Calculations on a substitutional Fe impurity at the In site in ordered In0.75Al0.25As (P-43m, No. 215) (alloy with ordered site occupancies) with DD-RSH-CAM yield a distance from the Fe atom to its nearest neighbour, As (charge 0) of 2.49 Å, a displacement of the Fe atom from the lattice site (charge 0) of 0.01 Å, a distance from the Fe atom to its nearest neighbour, As (charge -1) of 2.53 Å and a displacement of the Fe atom from the lattice site (charge -1) of 0.00 Å.